Hf$_{3}$Ti$_{3}$N$_{4}$O$_{6}$ (space group Cm, no. 8), Ti$_\text{Hf}$ (q = 0) (site 2 of 3), 48-atom cell by DFT (PBEsol) => calculated largest energy gap near the Fermi level 1.884 eV, calculated highest occupied to lowest unoccupied eigenvalue gap 1.884 eV